Formula  System  Functional  Remark  Result
amorphous In-Ga-Zn-O (In:Ga:Zn = 1:3:6)  O atom (neighbours Ga at 1.90 Å (which has 5 O), Zn at 1.95 Å (4 O), In at 2.13 Å (5 O), Zn at 2.48 Å (4 O); 2.6 Å from the defect) at an O vacancy holding two H (charge 0; as two H on metals; the missing O was bonded to 3 In and 1 Zn; nearest metals Zn at 2.3 Å, In at 2.3 Å, In at 2.4 Å, In at 2.5 Å and In at 3.0 Å)  HSE06 ΔSCF on r2SCAN geometries  not checked against measurements; a learned potential made the glass  O 1s chemical shift in binding energy, referenced to the average of all O sites in the defect-free film -0.37 eV
parallel bilayer of H-WTe2 on SnS2 in AbC AbA stacking  site order bottom to top, uppercase = anion, coherently strained layers  rev-vdW-DF2  not checked against measurements; rough, as the gap is nearly or fully closed; sensitive to the choice of valence shells  interlayer spacing d (between the facing atomic planes) 3.158 Å